Simulation summary

bare Cu(111) slab, surface Cu atom (bonded to 9 Cu, and to O of the adsorbate; level with the adsorbate-free surface's top heavy atom; one of 2 alike) beside intact adsorbed W(CO)6, coverage 1.14 per nm² by RPBE ΔSCF on r2SCAN+rVV10 geometries (remark: its lab check passed, but had no case like this; at best metastable, as a reacted form is lower) → core-level Cu 2p3/2 binding energy (from the Fermi level, calibrated to one measured line) 932.62 eV, core-level Cu 2p3/2 binding-energy shift (relative to the substrate's own line) -0.19 eV